First-principles data

With r2SCAN molecular dynamics, we obtain for the recoil ejection of Al from the surface of AlN(10-10) with a single F on each outermost Al and a single H on each outermost N (Al sitting 2.45 Å below the top atom, 4-fold coordinated to substrate N, one run after a 23.61 eV kick straight out along the normal, lateral cell area 0.93 nm², 0 K) a potential energy change at 4.21 fs of 2.04 eV, a potential energy change at 8.71 fs of 4.15 eV, a potential energy change at 12.7 fs of 4.79 eV, a potential energy change at 17.81 fs of 6.56 eV, a potential energy change at 23.41 fs of 9.51 eV and a potential energy change at 28.55 fs of 11.28 eV. With r2SCAN+rVV10, we obtain for the etch step (*Ge)2(*GeBr)GeBr + H2O(g) → (*Ge)2(*GeBr)Ge(OH) + HBr(g) (H2O replacing Br) on Br-Ge(100) surface (2×1, 1 Br on each dimer atom) (1.28 nm² supercell) (remark: this method missed its lab check on barriers) an activation energy from the adsorbed state of 1.15 eV, a relative TS energy (separated reactants = 0) of 0.64 eV, a reverse barrier from the adsorbed products of 0.22 eV and an overall activation energy (maximum energy rise from any state to any later state, desorption included) of 1.21 eV. With HSE06-D3(BJ)//r2SCAN+rVV10, we obtain for the etch step *In + *AsH2 + HBr(g) → *In-Br + AsH3(g) (HBr turning AsH2 into AsH3; once the site has reacted with 2 HBr) on bare InAs(110) (1.57 nm² cell) (remark: not checked against measurements; a higher saddle may lie on the way; a lower path may exist; the saddle covers only a later part of the step; the saddle covers only part of the step) a reverse barrier from the adsorbed products of 0.49 eV. With r2SCAN+rVV10//rev-vdW-DF2, we obtain for NiCl2* + H* → NiCl* + HCl* on Al-terminated Ni2Al3(10-11) (remark: this method puts whole depositions too far uphill) a reaction energy with each species adsorbed separately of 2.21 eV. Calculations on the reaction HfH3* + F* + SiH4(g) → HfH4* + SiH3F(g) at a top Hf atom (originally bonded to 6 F) on amorphous HfOF2 (1.39 nm² cell) with ωB97M-V//r2SCAN+rVV10 (remark: not checked against measurements; one site of one small amorphous model) yield a ΔE of ligand uptake of 0.71 eV. With r²SCAN, we obtain for a vanadium atom occupying a zirconium lattice site in B2Zr (space group P6/mmm, no. 191) a Bader charge on V of 1.25 e, a V site moment, m(V) of 0.89 μB, a defect relaxation volume of -6.0 Å³, a minimum V-B distance of 2.51 angstrom and a minimum V-Zr distance of 3.15 angstrom. With DD-r2SCAN, we obtain for a niobium atom occupying a hafnium lattice site complexed with a nitrogen atom occupying an oxygen lattice site (Nb(Hf)–N(O)) in monoclinic HfO2 (space group P2_1/c, no. 14) (energetically preferred configuration in each charge state) (remark: the pair may not be bound; not checked against measurements) a relaxation volume ΔV_rel of the -2 charge state, Fermi energy at the valence band edge of 8.0 Å³ and a ΔV_rel (q = -2, EF = EC) of 5.5 Å³. With r2SCAN+rVV10, we obtain for the removal of one surface atom as ZrO2(g) on initially bare ZrN(100), after replacing 2.4 N per nm² by O (0.84 nm² cell) (remark: not checked against measurements; an upper bound) a minimum removal energy over the sites sampled, any ligands coming from the surface of 10.46 eV. With LAK + Landauer transport, we obtain for H at the symmetric Σ9 (114)[1-10] tilt GB in W (bcc) (interstitial solute, areal density 2.35 nm⁻²) (remark: the same calculation in r2SCAN missed its lab check on pure metals' clean boundaries; may not be converged) a segregation-induced change in GB specific resistance of -0.040 fΩ m², an AR of 1.50 fΩ m², a 1 − T̄ (T̄ = mean electron transmission probability) of 53.5 % and an area-normalized Landauer conductance of 0.3561 ×10¹⁵ S/m². With RPBE on r2SCAN geometries, we obtain for Sc on Co's site in CoSi2 (space group Fm-3m) (remark: not checked against measurements) a defect formation energy of dissolved Sc, chemical potentials fixed by bulk Sc and bulk Co of 2.91 eV. With r²SCAN, we obtain for the substitutional-interstitial Ti-C pair (Ti on the Rh site) in Rh (space group Fm-3m, no. 225) (separated by 4.27 Å, 1 host atom adjacent to both, 6 Rh around C, 108-site supercell) a minimum C-Rh distance of 2.00 angstrom. With LAK on r2SCAN geometries, we obtain for an O atom (bonded to 3 Ga at 1.82 to 1.95 Å) (the higher in coupling of 2 such) in amorphous Ga2O3 (defect-free, quenched sample 8) (remark: such values missed their lab check; a learned potential made the glass) a ¹⁷O quadrupole coupling C_Q (eQV_zz/h) of 5.16 MHz. With r2SCAN ΔSCF on r2SCAN+rVV10 geometries, we obtain for a Hf atom (bonded to 4 F, and to 3 N of the surface) of intact adsorbed HfF4 on TiN(111), with a full layer of NH in the places of the next N (coverage 1.08 per nm²) (remark: not checked against measurements; an idealized termination; less sure for a transition metal in a compound) an EB(Hf 4f7/2) + Φ(adsorbate-free surface) − EB(Hf 4f7/2 of Hf bonded to 4 F in gas-phase HfF4) of -6.36 eV, a Hf 4f7/2 binding-energy shift excluding final-state relaxation, with the pre-adsorption surface work function added (reference: Hf bonded to 4 F in gas-phase HfF4) of -3.47 eV and a final-state (FS) term of the Hf 4f7/2 CLS (ref. Hf bound to 4 F in HfF4 gas, adsorbate-free surface WF added) of -2.89 eV. Calculations on the V_C–S complex in CW (space group P-6m2, no. 187) (S adjacent to 6 W and 8 C, including the cost of creating the C vacancy, relative to gas-phase S2 and pure carbon) with r2SCAN+rVV10 on rescaled r2SCAN geometries (remark: not checked against measurements) yield a dissolution energy neglecting zero-point vibrations of 0.02 eV and an impurity solution energy after r2SCAN zero-point correction of 0.09 eV. Calculations on the recoil ejection of P from the surface of bare InP(110) (kick 50° from the outward normal at a random open azimuth to the P atom, which has 3 P-In bonds to the surface and lies 0.01 Å below the highest atom, 1.47 nm² cell at 0 K) with r2SCAN molecular dynamics (remark: not checked against measurements) yield an estimated final outward KE of ejected P following a recoil of 6.967 eV of 0.04 eV, an estimated final outward KE of ejected P following a recoil of 7.362 eV of 0.39 eV and an estimated final outward KE of ejected P following a recoil of 12.27 eV of 3.77 eV. Calculations on an O atom (bonded to 2 Ga and 1 Zn; 3.53 Å from the defect) at interstitial H (charge -1; as a hydroxyl; nearest metals Ga at 2.4 Å, Zn at 2.4 Å, Zn at 2.5 Å, Ga at 3.0 Å and Ga at 3.4 Å) in amorphous Ga-Zn-O with Ga:Zn = 2:1 with LAK on r2SCAN geometries (remark: such values missed their lab check; a learned potential made the glass; metals trap two of the electrons; includes a lasting rearrangement of the glass) yield a ¹⁷O quadrupole coupling C_Q (eQV_zz/h) of 5.84 MHz. Calculations on the reaction Si-O + H2 → Si-H + H-O of one molecule with one Si-O bond in amorphous SiO2 of low density (lowest found in a search over such bonds) with PBE0-D3(BJ) on r2SCAN+rVV10 geometries (remark: the same calculation in r2SCAN+rVV10 missed its lab check on reaction energies; the glass is a bond-switching model) yield an energy of the product minus that of the free molecule plus the empty glass of 0.27 eV. Calculations on a V_O–NH complex near the o-Hf0.5Zr0.5O2(100)/a-SiO2 interface (in orthorhombic Hf0.5Zr0.5O2, 0.3 Å from interface 1) with HSE (remark: one site in one model; the passivant doesn't stay bonded at the defect; its depth differs with its charge) yield a spin-only total magnetic moment of the supercell, charge state +5 of 1 μB and a largest local magnetic moment by Hirshfeld analysis, on N, charge state +5 of 0.48 μB. With transition-state theory on r2SCAN+rVV10, we obtain for a lone W adatom on stepped Ir(111) at the B step (triangular microfacet) (remark: this method missed its lab check on barriers; the search for paths was incomplete; the adatom is metastable, as it's lower once it enters or rearranges the surface; a saddle lies slightly off the traced path; the program warned about an electronic state; the prefactor is assumed, and may be tenfold off) a periphery-diffusion hopping rate per path along the foot of the step at 25 °C of 9e-06 s⁻¹, a periphery-diffusion hopping rate per path along the foot of the step at 100 °C of 0.030 s⁻¹, a periphery-diffusion hopping rate per path along the foot of the step at 250 °C of 310 s⁻¹ and a periphery-diffusion hopping rate per path along the foot of the step at 400 °C of 52000 s⁻¹. With HSE06 on r2SCAN geometries, we obtain for a Ga atom (bonded to 5 O; 2.44 Å from the defect) at an O vacancy holding one H (charge +1; as H on metal; the missing O was bonded to 2 Ga; nearest metals Ga at 1.8 Å, Ga at 2.4 Å, Zn at 2.7 Å, Ga at 2.9 Å and Zn at 3.0 Å) in amorphous In-Ga-Zn oxide (In:Ga:Zn = 1:4:1) (remark: such values missed their lab check; a learned potential made the glass) a nuclear quadrupole coupling constant C_Q of ⁷¹Ga of 30.3 MHz. With HSE06 on r2SCAN geometries, we obtain for an O atom (bonded to 4 In; 2.55 Å from the defect) at an O vacancy (charge +2; the missing O was bonded to 2 In, 1 Ga and 1 Zn; nearest metals In at 1.9 Å, Ga at 2.0 Å, In at 2.6 Å, In at 2.9 Å and Zn at 3.2 Å) in amorphous multicomponent oxide with In, Ga and Zn cations in a mole ratio of 3:1:2 (remark: such values missed their lab check; a learned potential made the glass; includes a lasting rearrangement of the glass; the sign means little, as η is near 1) a ¹⁷O quadrupole coupling C_Q (eQV_zz/h) of -2.78 MHz. With rev-vdW-DF2, we obtain for a bilayer of α-In2Se3-type Al2Te3 (fourfold side down) midway between AbBcA BaAcB and AbBcA CbBaC stacking (anion positions in capital letters, lowest atomic plane first) (remark: not checked against measurements; rough, as the gap is nearly or fully closed; sensitive to the choice of valence shells) a total energy minus that of the AbBcA BaAcB stacking of 20.71 meV per unit cell and a distance from the top atomic plane of the lower layer to the bottom atomic plane of the upper layer of 3.572 angstrom. Calculations on a threefold-coordinated Si with a dangling bond and three Si neighbours near the interface of SiO2 with Si0.75Ge0.25(001) pseudomorphically strained to Si (0.8 Å into the Si0.75Ge0.25 from interface 2, total charge +1, reaction: Si-H → bare Si + H on a nearby anion) with HISS (remark: one path at one site in one model; the same calculation in HSE06 missed its lab check) yield a final-state energy relative to the neutral passivated site and a hole at the Si0.75Ge0.25 valence-band maximum of 2.13 eV. With r2SCAN on HSE06 geometries, we obtain for a carbon atom occupying an oxygen lattice site complexed with an aluminum atom occupying a zirconium lattice site (C(O)–Al(Zr)) in ordered Hf0.5Zr0.5O2 (space group Pc, no. 7) (polar orthorhombic phase, Hf and Zr in alternate (001) planes, charge 0, spin 1/2, on the O site with 1 Hf and 2 Zr at a mean 2.11 Å, about C1 symmetry, nucleus: Al with 3 O at 1.77 to 1.85 Å and 1 C at 1.94 Å, part of the defect, 1.94 Å from the atom with the most spin) a quadrupole coupling constant CQ(²⁷Al) of -18.4 MHz and a net spin within the atom's Voronoi cell of 0.009 electrons.